Calculated properties

LDA gives anatase TiO2 with 2 Te for Ti in 8 formula units (one quasi-random cell, stress-free, space group P-1, the ideal anatase cell's axes a ≤ b, single domain at 0 K and fixed strain) (remark: the same calculation in r2SCAN+rVV10 missed its lab check) a permittivity between fields of ±1 MV/cm (along c) of 41.6, a polarization induced by 1 MV/cm (along c) of 3.60 μC/cm² and an energy density stored at 1 MV/cm (along c) of 1.80 J/cm³.
PBEsol predicts that rutile TiO2 with 1 Ge for Ti in 8 formula units ((110) film clamped to the lattice of RuO2, space group Cm, the ideal rutile cell's axes a ≤ b, single domain at 0 K and fixed strain) (remark: the same calculation in r2SCAN+rVV10 missed its lab check; for one orientation of the dopants; seems to include a switch that may be irreversible; the cell is polar, so this may be a frozen ferroelectric's response; undoped rutile TiO2 comes out much too soft) has a permittivity between fields of ±1 MV/cm (normal to the film) of 144, a polarization induced by 1 MV/cm (normal to the film, in the stiffer sense) of 9.08 μC/cm² and an energy density stored at 1 MV/cm (normal to the film, in the stiffer sense) of 4.04 J/cm³.
LDA gives rutile-structured TiO2 with 2 aluminum substituted for titanium and 1 missing oxygen atom per 16 formula units (lowest arrangement found, (001) film at +1% biaxial strain, space group Fmm2, the ideal rutile cell's axes a ≤ b, single domain at 0 K and fixed strain) (remark: the same calculation in r2SCAN+rVV10 missed its lab check; the rutile cell can't hold a distortion that may lower it; functionals disagree on whether it's polar; the cell is polar, so this may be a frozen ferroelectric's response; undoped rutile TiO2 comes out much too soft) a permittivity between fields of ±1 MV/cm (normal to the film) of 226, a polarization induced by 1 MV/cm (normal to the film) of 19.96 μC/cm² and an energy density stored at 1 MV/cm (normal to the film) of 6.48 J/cm³.
PBEsol gives TiO2:Sn (rutile, 6 Sn_Ti in 8 f.u.) (one special quasirandom structure, stress-free, Cm, axes referred to ideal rutile with a ≤ b, single-domain state at 0 K, strain held fixed) (remark: the same calculation in r2SCAN+rVV10 missed its lab check; functionals disagree on whether it's polar; seems to include a switch that may be irreversible; undoped rutile TiO2 comes out much too soft) a permittivity between fields of ±1 MV/cm (along b) of 87.6, a polarization induced by 1 MV/cm (along b, in the stiffer sense) of 2.44 μC/cm², an energy density stored at 1 MV/cm (along b, in the stiffer sense) of 1.18 J/cm³, a polarization induced by 1 MV/cm (along b, in the softer sense) of 12.89 μC/cm² and an energy density stored at 1 MV/cm (along b, in the softer sense) of 1.33 J/cm³.